{"formula": "GaLa5Se8", "sg": "I-4", "xc": "r2SCAN and r2SCAN+rVV10", "largest electro-optic tensor element r_ij [pm/V]": 1.41, "maximum n³r [pm/V]": 38.9, "maximum electro-optic figure of merit n³r/ε (ε along the field) [pm/V]": 1.52}
{"formula": "ordered Hf0.5Zr0.5Se0.5S2.5", "sg": "Pm", "xc": "r2SCAN and r2SCAN+rVV10", "largest electro-optic tensor element r_ij [pm/V]": 7.16, "maximum n³r [pm/V]": 172, "maximum electro-optic figure of merit n³r/ε (ε along the field) [pm/V]": 16.7}
{"formula": "InZn2AgS4", "sg": "I-42m", "xc": "DFT (r2SCAN)", "largest electro-optic tensor element r_ij [pm/V]": 2.89, "maximum n³r [pm/V]": 42.4, "maximum electro-optic figure of merit n³r/ε (ε along the field) [pm/V]": 4.64}
{"formula": "In2SiTe", "sg": "I-42d", "xc": "r2SCAN and r2SCAN+rVV10", "largest electro-optic tensor element r_ij [pm/V]": 6.30, "maximum n³r [pm/V]": 257, "maximum electro-optic figure of merit n³r/ε (ε along the field) [pm/V]": 17.1}
{"formula": "ZnBaOTe", "sg": "P63mc", "xc": "r2SCAN and r2SCAN+rVV10", "largest electro-optic tensor element r_ij [pm/V]": 5.09, "maximum n³r [pm/V]": 48.4, "maximum electro-optic figure of merit n³r/ε (ε along the field) [pm/V]": 5.19}
{"formula": "CsAsF4", "sg": "P21", "xc": "DFT (r2SCAN)", "largest electro-optic tensor element r_ij [pm/V]": 1.04, "maximum n³r [pm/V]": 3.24, "maximum electro-optic figure of merit n³r/ε (ε along the field) [pm/V]": 0.68}
{"formula": "beta-HgI2O6", "xc": "r2SCAN and r2SCAN+rVV10", "largest electro-optic tensor element r_ij [pm/V]": 8.53, "maximum n³r [pm/V]": 84.3, "maximum electro-optic figure of merit n³r/ε (ε along the field) [pm/V]": 5.84}
{"formula": "MoP2O8", "sg": "P21212", "xc": "r2SCAN and r2SCAN+rVV10", "largest electro-optic tensor element r_ij [pm/V]": 1.57, "maximum n³r [pm/V]": 7.71, "maximum electro-optic figure of merit n³r/ε (ε along the field) [pm/V]": 1.08}
{"formula": "SnLaF7", "sg": "P21", "xc": "DFT (r2SCAN)", "largest electro-optic tensor element r_ij [pm/V]": 0.81, "maximum n³r [pm/V]": 2.58, "maximum electro-optic figure of merit n³r/ε (ε along the field) [pm/V]": 0.38}
{"formula": "CaSrBaSeO6", "sg": "F-43m", "xc": "DFT (r2SCAN)", "largest electro-optic tensor element r_ij [pm/V]": 0.73, "maximum n³r [pm/V]": 5.24, "maximum electro-optic figure of merit n³r/ε (ε along the field) [pm/V]": 0.28, "index of refraction": 1.931}
{"formula": "GaPtNb", "sg": "F-43m", "xc": "DFT (r2SCAN)", "largest electro-optic tensor element r_ij [pm/V]": 3.48, "maximum n³r [pm/V]": 382, "maximum electro-optic figure of merit n³r/ε (ε along the field) [pm/V]": 13.1, "index of refraction": 4.787}
{"formula": "InBiO3", "sg": "R3c", "xc": "DFT (r2SCAN)", "largest electro-optic tensor element r_ij [pm/V]": 16.7, "maximum n³r [pm/V]": 205, "maximum electro-optic figure of merit n³r/ε (ε along the field) [pm/V]": 7.36}
{"formula": "WBa2O3F4", "sg": "Cc", "xc": "DFT (r2SCAN)", "largest electro-optic tensor element r_ij [pm/V]": 8.53, "maximum n³r [pm/V]": 49.7, "maximum electro-optic figure of merit n³r/ε (ε along the field) [pm/V]": 2.59}
{"formula": "Sr3Al3Ge2SbO14", "sg": "P321", "xc": "DFT (r2SCAN)", "largest electro-optic tensor element r_ij [pm/V]": 1.24, "maximum n³r [pm/V]": 6.60, "maximum electro-optic figure of merit n³r/ε (ε along the field) [pm/V]": 0.69}
{"formula": "Ti2NdLiO6", "sg": "Pmc21", "xc": "DFT (r2SCAN)", "largest electro-optic tensor element r_ij [pm/V]": 20.2, "maximum n³r [pm/V]": 226, "maximum electro-optic figure of merit n³r/ε (ε along the field) [pm/V]": 8.94}
{"formula": "MgGa2TiO6", "sg": "R3", "xc": "DFT (r2SCAN)", "largest electro-optic tensor element r_ij [pm/V]": 4.58, "maximum n³r [pm/V]": 39.2, "maximum electro-optic figure of merit n³r/ε (ε along the field) [pm/V]": 2.23}
{"formula": "VBiCa2O6", "sg": "Cmc21", "xc": "DFT (r2SCAN)", "largest electro-optic tensor element r_ij [pm/V]": 2.23, "maximum n³r [pm/V]": 15.3, "maximum electro-optic figure of merit n³r/ε (ε along the field) [pm/V]": 0.97}
{"formula": "AlAsS4", "sg": "I222", "xc": "r2SCAN and r2SCAN+rVV10", "largest electro-optic tensor element r_ij [pm/V]": 3.05, "maximum n³r [pm/V]": 26.1, "maximum electro-optic figure of merit n³r/ε (ε along the field) [pm/V]": 5.76}
{"formula": "Ca7NbSi4O17F", "sg": "Pc", "xc": "DFT (r2SCAN)", "largest electro-optic tensor element r_ij [pm/V]": 1.87, "maximum n³r [pm/V]": 9.68, "maximum electro-optic figure of merit n³r/ε (ε along the field) [pm/V]": 0.73}
{"formula": "Sn3Zn2O8", "sg": "P63mc", "xc": "DFT (r2SCAN)", "largest electro-optic tensor element r_ij [pm/V]": 1.28, "maximum n³r [pm/V]": 8.74, "maximum electro-optic figure of merit n³r/ε (ε along the field) [pm/V]": 0.77}
{"formula": "Ti2MgCaO6", "sg": "R3", "xc": "DFT (r2SCAN)", "largest electro-optic tensor element r_ij [pm/V]": 1.31, "maximum n³r [pm/V]": 12.5, "maximum electro-optic figure of merit n³r/ε (ε along the field) [pm/V]": 0.76}
{"formula": "GaIr2Ta2Sb", "sg": "I-42d", "xc": "DFT (r2SCAN)", "largest electro-optic tensor element r_ij [pm/V]": 1.89, "maximum n³r [pm/V]": 131, "maximum electro-optic figure of merit n³r/ε (ε along the field) [pm/V]": 5.25}
{"formula": "Ga2MgO4", "sg": "R3m", "xc": "DFT (r2SCAN)", "largest electro-optic tensor element r_ij [pm/V]": 0.90, "maximum n³r [pm/V]": 6.11, "maximum electro-optic figure of merit n³r/ε (ε along the field) [pm/V]": 0.59}
{"formula": "VNbBaO6", "sg": "P3", "xc": "DFT (r2SCAN)", "largest electro-optic tensor element r_ij [pm/V]": 6.88, "maximum n³r [pm/V]": 61.7, "maximum electro-optic figure of merit n³r/ε (ε along the field) [pm/V]": 3.12}